Formula	Space group	System	Method	Remark	Result	experiment
NbLi$_2$AsO$_6$	R3	-	PBEsol	-	theoretical density 4.499 g/cm³; average nearest-neighbor distance 1.899 Å; a-axis lattice constant 5.042 Å; unit-cell edge length c 13.97 Å; average distance from the As site to its 6 nearest neighbors 1.856 Å	-
Ga$_3$PAs$_2$	Cc	-	PBE	-	theoretical density 4.757 g/cm³; average nearest-neighbor distance 2.422 Å; a-axis lattice constant 6.934 Å; b lattice parameter 12.01 Å; unit-cell edge length c 6.932 Å; conventional unit-cell parameter β 109.4 °	-
K$_2$HfMoO$_6$ (potassium hafnium molybdenum oxide)	P4/mmm	-	r²SCAN	-	theoretical density 5.721 g/cm³; average nearest-neighbor distance 2.126 Å; a-axis lattice constant 4.018 Å; unit-cell edge length c 8.064 Å; average distance from the Hf site to its 6 nearest neighbors 2.065 Å	-
GaHgSeTe	P$\bar{6}$m2	-	PBE+D3(BJ)	-	theoretical density 7.324 g/cm³; average nearest-neighbor distance 2.641 Å; a-axis lattice constant 3.693 Å; unit-cell edge length c 18.31 Å; average distance from the Hg site to its 4 nearest neighbors 2.919 Å	-
PbMg$_5$Se$_6$ (lead magnesium selenide)	P3m1	-	PBE	-	theoretical density 3.856 g/cm³; average nearest-neighbor distance 2.625 Å; a-axis lattice constant 4.295 Å; unit-cell edge length c 21.64 Å; average distance from the Mg site to its 4 nearest neighbors 2.604 Å	-
cubic antiperovskite Ca$_3$SiO	-	-	PBE	-	theoretical density 2.600 g/cm³; average nearest-neighbor distance 2.554 Å; a-axis lattice constant 4.717 Å; average distance from the Ca site to its 2 nearest neighbors 2.358 Å	-
O3-CoNaO$_2$	R$\bar{3}$m	-	PBEsol	-	theoretical density 5.099 g/cm³; average nearest-neighbor distance 2.023 Å; a-axis lattice constant 2.890 Å; unit-cell edge length c 15.38 Å; average distance from the Co site to its 6 nearest neighbors 1.925 Å	a = 2.88, c = 15.58 Å (rhombohedral, ABCABC oxygen packing, powder)
ZnTiO$_3$ (zinc titanium oxide)	R$\bar{3}$c	-	PBEsol	-	theoretical density 5.264 g/cm³; average nearest-neighbor distance 1.933 Å; a-axis lattice constant 5.115 Å; unit-cell edge length c 13.47 Å; average distance from the Zn site to its 3 nearest neighbors 1.926 Å	ZnTiO3 (R-3): density 5.12 g/cm³ (298 K)
Pb2HfTiO6	P4/mmm	-	PBEsol	-	theoretical density 9.410 g/cm³; average nearest-neighbor distance 2.137 Å; a-axis lattice constant 4.035 Å; unit-cell edge length c 7.985 Å; average distance from the Ti site to its 6 nearest neighbors 1.982 Å	-
ordered Ga$_{0.5}$Al$_{0.5}$As	P3m1	-	PBE	-	theoretical density 4.327 g/cm³; average nearest-neighbor distance 2.483 Å; a-axis lattice constant 4.050 Å; unit-cell edge length c 26.65 Å; average distance from the As site to its 4 nearest neighbors 2.486 Å	-
HfNbO4	P-4m2	-	PBE	-	theoretical density 8.415 g/cm³; average nearest-neighbor distance 2.054 Å; a-axis lattice constant 3.583 Å; unit-cell edge length c 5.156 Å; average distance from the Nb site to its 4 nearest neighbors 2.044 Å	-
ordered HgSe$_{0.5}$Te$_{0.5}$	P$\bar{4}$m2	-	PBE	-	theoretical density 7.503 g/cm³; average nearest-neighbor distance 2.768 Å; a-axis lattice constant 4.570 Å; unit-cell edge length c 6.440 Å; average distance from the Hg site to its 4 nearest neighbors 2.796 Å	-
intermetallic FeGa$_4$	Im$\bar{3}$m	-	PBEsol	doubtful	theoretical density 6.782 g/cm³; average nearest-neighbor distance 2.370 Å; a-axis lattice constant 5.473 Å; average distance from the Fe site to its 8 nearest neighbors 2.370 Å	-
intermetallic Ti$_2$TaWRu$_4$	P4/mmm	-	r²SCAN	-	theoretical density 12.02 g/cm³; average nearest-neighbor distance 2.687 Å; a-axis lattice constant 4.413 Å; unit-cell edge length c 6.135 Å; average distance from the W site to its 8 nearest neighbors 2.687 Å	-
cubic TaAgO$_3$	-	-1% biaxial strain in the (001) plane	PBEsol	-	theoretical density 9.181 g/cm³; average nearest-neighbor distance 2.126 Å; minimum first-shell coordination distance d$_{min}$ of Ag 2.769 Å; maximum distance from Ag to its first-shell neighbors 2.789 Å; lattice strain Δd/d$_0$ of the (001) planes 0.477 %	unstrained TaAgO3 (perovskite type): density 9.244 g/cm³ (X-ray cell volume)
NiRu2Zn	P4/mmm	-	PBEsol	-	theoretical density 10.72 g/cm³; average nearest-neighbor distance 2.578 Å; a-axis lattice constant 3.646 Å; unit-cell edge length c 3.799 Å; average distance from the Ru site to its 12 nearest neighbors 2.615 Å	-